monoclinic TaWS3Te (Cm), nanosheet, 1 layer thick / HSE06+D3(BJ) (remark: doubtful: it includes the strain energy of another functional's geometry) / heat of formation -0.7 eV/atom